La2IrTe (R3m) | r2SCAN+rVV10 | 400–700 nm absorption cross section per volume of a sphere in water in the small-particle limit: 8.1 μm²/μm³ | 700–1350 nm absorption cross section per volume of a sphere in water in the small-particle limit: 5.1 μm²/μm³
YMgGa2 (#123) | DFT-r2SCAN | hyperbolic window width: 0.00 eV | mean interband ε″ (800–2500 nm): 23
PaPuSe4 (#123) | r2SCAN+rVV10 | E_f: -1.67 eV per atom
Ti2VZn (#123) | DFT-r2SCAN | average QTAIM charge of Ti: 0.92 e | average QTAIM charge of V: -0.68 e | average QTAIM charge of Zn: -1.16 e
CuCoF4 (#65) | r2SCAN+U | hole effective mass along c: 1.9 mₑ | hole effective mass along a: 5.2 mₑ
Ni15CuZn4 (#123) | DFT-r2SCAN | saturation magnetization: 0.40 T | spin polarization at E_F: -46 %
YBi3Se6 (#11) | r2SCAN+rVV10 | K_0: 41 GPa
K2EuNb5O15 (#55) | r2SCAN shifted to the HSE06 gap | long-wavelength refractive index: 2.12 | clamped-ion dielectric permittivity ε(∞): 4.51 | n(589 nm): 2.19 | birefringence in the long-wavelength limit: 0.034 | refractive-index anisotropy at 589 nm: 0.047 | direct-transition absorption onset at α = 1 × 10⁴ cm⁻¹: 2.87 eV